DFT results

ZnIn<sub>2</sub>SnP<sub>4</sub> (I-42m) by the study of doping limits (r2SCAN+rVV10, against HSE06's band edges) -> n-type doping limit below the CBM 0.28 eV, p-type doping limit above the VBM 0.35 eV, lower of the n-type and p-type doping limits 0.28 eV
CuInTe<sub>2</sub> (I-42d) by the study of doping limits (r2SCAN, against HSE06's band edges) -> n-type doping limit below the CBM 0.22 eV, p-type doping limit above the VBM -0.31 eV
Rb2SiTe5 (I4/mcm) by the study of doping limits (r2SCAN+rVV10, against HSE06's band edges) -> n-type doping limit below the CBM 0.68 eV
CuHgInTe<sub>3</sub> (Cm) by the study of doping limits (r2SCAN, against HSE06's band edges) -> n-type doping limit below the CBM -0.054 eV, p-type doping limit above the VBM -0.01 eV
geikielite (MgTiO<sub>3</sub>) by the study of doping limits (r2SCAN+rVV10, against HSE06's band edges) -> n-type doping limit below the CBM 0.37 eV, p-type doping limit above the VBM 2.03 eV
Tl<sub>2</sub>Cu<sub>2</sub>GeSe<sub>4</sub> (Fmm2) by the study of doping limits (r2SCAN+rVV10, against HSE06's band edges) -> n-type doping limit below the CBM 0.21 eV, p-type doping limit above the VBM 0.21 eV
LuAl<sub>3</sub>C<sub>3</sub> (P6<sub>3</sub>/mmc) by the study of doping limits (r2SCAN, against HSE06's band edges) -> n-type doping limit below the CBM -1.04 eV, p-type doping limit above the VBM -0.20 eV
CuSbS (Pnma) by the study of doping limits (r2SCAN+rVV10, against HSE06's band edges) -> n-type doping limit below the CBM -0.07 eV, p-type doping limit above the VBM -0.88 eV, lower of the n-type and p-type doping limits -0.88 eV